| Crystal | Space group | System | Functional | Ionization potential [eV] |
|---|---|---|---|---|
| CsNaPH | P3m1 | (11-20) surface, 5.1 Å film | DFT (r2SCAN) | 1.90 |
| SrPS4(010) slab | #2 | slab thickness = 12.7 Å | DFT (r2SCAN) | 6.70 |
| Ge5Si | P21/m | (010) surface, 4.0 Å film, hydrogen-capped | DFT (LDA) | 5.04 |
| Cs2IrCl4Br2(100) slab | #139 | slab thickness = 7.4 Å | DFT (r2SCAN) | 6.26 |
| SrCaTi2O6(100) slab | #121 | slab thickness = 8.1 Å | DFT (r2SCAN) | 6.41 |
| BeGeN2 | - | thin (110)-oriented layer, thickness ≈ 7 Å, indices referred to the ordered cell, Mg substituted for the outermost Be | rVV10 | 4.61 |
| LiAlSe2 | Pna21 | (010) surface, 4.1 Å film | optB88-vdW | 6.01 |
| Mg2Zn3Se2Te3(11-20) slab | #160 | slab thickness = 6.4 Å | HISS+SOC | 6.05 |
| hexagonal K3Bi(0001) slab | #194 | slab thickness = 5.4 Å | r2SCAN+SOC | 2.08 |
| CuGeSiP3(010) slab | #8 | slab thickness = 3.7 Å | DFT-PBEsol | 5.24 |
| Sr3Si2As4(001) slab | #15 | slab thickness = 12.4 Å | hybrid DFT (HSE06) | 4.51 |
| IrAsTe(010) slab | #29 | slab thickness = 18.5 Å | rev-vdW-DF2 | 5.14 |